Computed values

1. vacancy-compensated Ag-doped Pca2₁ Hf0.5Zr0.5O2, Ag on 6.25% of cation sites and vacancies on 4.69% of O sites, zero stress, one Hf15Zr15Ag2O61 special quasirandom structure (SQS): r2SCAN+rVV10 mean Bader charge of Ag 0.64 e, mean Bader charge of Hf 2.72 e, mean Bader charge of Zr 2.68 e, mean Bader charge of O -1.35 e